Computed values

Task: estimate the r2SCAN+rVV10 result for ordered Cd0.25Mg0.75S0.75Se0.25 in R3m.
Answer: electron band mass 0.24 m_0

Q: What does DFT (PBE) give for an ordered Ga0.6Al0.4P0.8As0.2(100) slab in Imm2 (t_film = 5.9 Å)?
A: The conduction band minimum below the vacuum level is 4.94 eV.